DFT results

Formula, Space group, Case, Functional, Result
TaNbP2, Pc, "(010) surface, 14.1 Å film", PBEsol, mean NN distance 2.474 Å; z_max − z_min of the slab's atomic positions 13.09 Å; shortest interatomic contact 2.362 Å
BiRuO3, R3c, "(11-20) surface, 11.6 Å film", PBE, mean NN distance 2.074 Å; z_max − z_min of the slab's atomic positions 10.69 Å; shortest interatomic contact 1.909 Å
trigonal MgZnAsCl, "P3m1, no. 156", "two-dimensional crystal, 1-layer", PBE+D3(BJ), mean NN distance 2.467 Å; thickness t measured between outermost atomic centres 3.644 Å; a-axis length 4.110 Å
monoclinic ordered Hf0.5Ti0.5SSe, "P2/m, no. 10", "two-dimensional crystal, 3 monolayers", PBE+D3(BJ), mean NN distance 2.494 Å; thickness t measured between outermost atomic centres 14.91 Å; mean interlayer spacing ⟨d⟩ 5.859 Å